hexagonal YPdCu4 (#187) / r²SCAN / bulk modulus 129 GPa
orthorhombic ZnNiMoO(PO4)2 (#62) / r2SCAN+U / electrons per atom (filled shells, Zn 3d) 10 / band centre from the valence band top (filled shells, Zn 3d) -6.59 eV / electrons per atom (filled shells, Ni 3d) 8.2 / band centre from the valence band top (filled shells, Ni 3d) -3.63 eV / electrons per atom (filled shells, Mo 4d) 3.7 / band centre from the valence band top (filled shells, Mo 4d) -4.21 eV
Li4HfTiO6 (C2) / r²SCAN / cohesive energy with spin-orbit coupling 5.75 eV/atom
monoclinic B3AsO6 (#5) / r²SCAN / bulk modulus 58 GPa
rhombohedral Ba3Ir2O9 (#167) / r²SCAN / Neel temperature 138 K / mean field temperature 295 K / Curie Weiss temperature -304 K / magnon bandwidth 57 meV / fastest magnon speed 28 km/s / slowest magnon speed 13 km/s
orthorhombic La2AgAlTe5 (#36) / r2SCAN with spin–orbit coupling / valence spin splitting 6 meV / valence spin splitting coefficient α 0.31 eV Å / conduction spin splitting 4 meV
hexagonal LaAgAl (#189) / r²SCAN / colour CIELAB (L*) 81 / colour CIELAB (a*) -1 / colour CIELAB (b*) 3 / colour CIELAB (C*) 3
ferroelectric CsH2AsO4 / r²SCAN / bulk over shear modulus 2.53 / longitudinal sound speed 3.17 km/s / transverse sound speed 1.62 km/s / mean sound speed 1.81 km/s / Debye temperature 214 K / minimum lattice thermal conductivity 0.56 W/(m K)
cubic ScZrCoPt (#216) / r²SCAN / mean Bader basin volume (Sc) 10.3 Å³ / mean Bader basin volume (Zr) 13.9 Å³ / mean Bader basin volume (Co) 18.1 Å³ / mean Bader basin volume (Pt) 27.1 Å³
tetragonal NiAl2 (#139) / r²SCAN / width of hyperbolic range 0.00 eV / mean interband ε2 from 800 to 2500 nm 18
Sc3Ta2NbC6 (C2/m) / r²SCAN / states at the Fermi level per eV per atom of its element (Sc 3d) 0.083 / states at the Fermi level per eV per atom of its element (Ta 5d) 0.10 / states at the Fermi level per eV per atom of its element (Nb 4d) 0.13 / states at the Fermi level per eV per atom of its element (C 2p) 0.15
hexagonal Sc6RhAl2 (#189) / r²SCAN / formation energy -0.5 eV per atom
monoclinic C12H10CdCl2N2O6 (#14) / r2SCAN+rVV10 / nearest neighbours (Cd–O) 2.29 Å
CaAu10Ga2 (Fmmm) / r²SCAN / states at Fermi level with spin-orbit coupling 0.28 per eV per atom
monoclinic TlTi5Se8 (#12) / r²SCAN / colour CIELAB (L*) 63 / colour CIELAB (a*) 4 / colour CIELAB (b*) -1 / colour CIELAB (C*) 4
orthorhombic CaCuSn4 (#63) / r²SCAN / shear modulus 17.2 GPa / Young's modulus 46.7 GPa / Poisson ratio 0.36 / density 6.39 g/cm³ / hydrostatic bulk modulus 53.4 GPa / universal anisotropy index 1.3
Sr2ZnRuO6 (C2/m) / r²SCAN / magnetic moment 0.2 μB per atom
hexagonal YRu3Si2 (#191), Ru-99 Moessbauer spectrometry / r²SCAN / isomer shift against Ru metal (Ru) -0.24 mm/s / quadrupole coupling (Ru) 0.25 mm/s / field gradient Vzz (Ru) 3.18 ×10²¹ V/m² / field gradient's asymmetry (Ru) 0.38
Sc3HfZn8 (P3m1) / r²SCAN (remark: metallic, and in good metals electrons carry most of the heat) / bulk over shear modulus 1.54 / longitudinal sound speed 5.09 km/s / transverse sound speed 3.00 km/s / mean sound speed 3.33 km/s / Debye temperature 390 K / minimum lattice thermal conductivity 0.96 W/(m K)
cubic ZrIrSn (#216) / r²SCAN / formation energy -0.8 eV per atom
Ni7AlAs2Te2 (I4/mmm) / r²SCAN / reflectance (450 nm) 57 % / reflectance (550 nm) 64 % / reflectance (633 nm) 67 % / reflectance (650 nm) 68 %
hexagonal Zr4C2SbTe (#187) / r²SCAN / elastic constant (C11) 210 GPa / elastic constant (C12) 114 GPa / elastic constant (C13) 98.7 GPa / elastic constant (C33) 255 GPa / elastic constant (C44) 112 GPa
monoclinic Hf2TaTe6 (#12) / r2SCAN+rVV10 / resistivity times mean free path along worst axis 280 ×10⁻¹⁶ Ω m²
Rb5GeP3 (Pnma) / r2SCAN+rVV10 / bulk modulus 20 GPa